Computed values

monoclinic InGaZnO₄ (indium gallium zinc oxide) (space group P2/m), V_O-Al_Zn associate, with its cations ordered, on the O site with 3 In + 1 Zn neighbours at a mean 2.12 Å, net spin 1 μB at charge +2 and 0 μB at charge +1, in a metastable form at charge +1 / HISS (remark: one charge is never the lowest (negative U); the pair isn't bound at some charges) / offset ΔQ of the potential energy curve minima for charge states +2 and +1 3.69 amu^½ Å / maximum atomic displacement between charge states +2 and +1 0.19 Å
monoclinic HfO₂ (space group P2₁/c), Ni_Hf defect, net spin 2 μB at charge 0 and 1 μB at charge -1 / HSE06 hybrid DFT (remark: the spin is unsure) / offset ΔQ of the potential energy curve minima for charge states 0 and -1 3.45 amu^½ Å / maximum atomic displacement between charge states 0 and -1 0.18 Å
4H-SiC, Cr_Si defect, on the quasi-cubic site of Si, net spin 2 μB at charge 0 and 3 μB at charge -1 / DD-r2SCAN / offset ΔQ of the potential energy curve minima for charge states 0 and -1 0.77 amu^½ Å / maximum atomic displacement between charge states 0 and -1 0.11 Å
α-quartz SiO₂, Sb_Si defect, net spin 0 μB at charge +1 and 1 μB at charge 0 / r2SCAN meta-GGA / offset ΔQ of the potential energy curve minima for charge states +1 and 0 5.78 amu^½ Å / maximum atomic displacement between charge states +1 and 0 0.71 Å